{"formula": "Al1 Ga2 Pd2", "sg": "P-3m1", "case": "(0001) slab, 10.3 Å film", "xc": "hybrid DFT (HSE06)", "remark": "doubtful: it includes the strain energy of another functional's geometry", "surface energy σ [J m-2]": 1.3}
{"formula": "Fe5 Ga1", "sg": "Cmmm", "case": "(100) slab, 3.9 Å film", "xc": "HSE12", "remark": "doubtful: it includes the strain energy of another functional's geometry", "surface energy σ [J m-2]": 1.8}
{"formula": "S2 Zr5", "sg": "C2/c", "case": "(001) slab, 6.4 Å film", "xc": "hybrid DFT (HSE06)", "remark": "doubtful: it includes the strain energy of another functional's geometry", "surface energy σ [J m-2]": 1.7}
{"formula": "Hf2 Sc1 Si2", "sg": "P4/mbm", "case": "(100) slab, 7.0 Å film", "xc": "DFT (PBEsol)", "surface energy σ [J m-2]": 2.3}
{"formula": "Pb4 Se2 Sn1 Te3", "sg": "I4mm", "case": "(100) slab, 6.7 Å film", "xc": "WC", "remark": "doubtful: it includes the strain energy of another functional's geometry", "surface energy σ [J m-2]": 0.5}
{"formula": "Mo1 Re1 S2 Te2", "sg": "Imm2", "case": "(110) slab, 5.0 Å film", "xc": "DFT-LDA", "remark": "doubtful: it includes the strain energy of another functional's geometry", "surface energy σ [J m-2]": 0.7}
{"formula": "Ga1 In5 P6", "sg": "C2", "case": "(100) slab, 18.5 Å film", "xc": "DFT (PBEsol)", "surface energy σ [J m-2]": 0.7}
{"formula": "Ba2 Lu1 O6 W1", "sg": "Fm-3m", "case": "(110) slab, 8.8 Å film", "xc": "DFT (r2SCAN)", "surface energy σ [J m-2]": 1.3}